Relaxed structures from a DFT study of these cases:
- cleavage on the (110) plane of BeTe (F-43m)
- the (110) surface of BeTe (F-43m); cut between atomic planes 2.00 Å apart, with Be and Te outermost on both sides

They can include metastable forms, forms that only their symmetry keeps from distorting, and reference structures, such as a clean host or a free molecule. Many lattices were held, and may come from another functional. Learned potentials proposed many of the starting structures, and made any amorphous part.

A slab (10 Be and 10 Te atoms), relaxed in r2SCAN with the first 4 atoms held:
20
Lattice="4.0042 0 0 0 5.6627 0 0 0 30.5" pbc="T T F"
Be 2.002 2.831 14.259
Te 4.004 4.247 14.259
Be 4.004 0 16.261
Te 2.002 1.416 16.261
Te 4.004 4.337 6.1
Be 2.002 3.218 6.728
Be 4.004 5.644 8.188
Te 2.002 1.401 8.259
Te 4.004 4.252 10.24
Be 2.002 2.829 10.27
Te 2.002 1.413 12.261
Be 4.004 5.659 12.251
Be 2.002 2.827 18.269
Te 4.004 4.245 18.258
Be 4.004 5.661 20.249
Te 2.002 1.42 20.28
Be 2.002 2.813 22.332
Te 4.004 4.232 22.26
Be 4.004 0.386 23.792
Te 2.002 1.506 24.419
